{"compound": "Hf3C2O", "space_group": "C2/m, No. 12", "system": "interstitial P", "method": "DFT-r2SCAN", "ΔM_tot of the cell on adding one P atom [μB]": 0.00}
{"compound": "AgNb2Te4", "space_group": "Pm, No. 6", "method": "r²SCAN+rVV10", "surface energy γ of the lowest-energy face in its most stable termination [J/m^2]": 0.60}